Computed values

gamma-CuBr; rev-vdW-DF2; lattice parameter a: 5.676 Å; vs lab value: a = 5.69 Å (zinc blende, 300 K, X-ray diffraction)